With PBE+D3(BJ), we obtain for a neutral Ta-on-Te antisite (site 1 of 3) in TaMo3S5Te3 [Pm] (24-atom cell, from the pure elements) an E_f of 2.3 eV.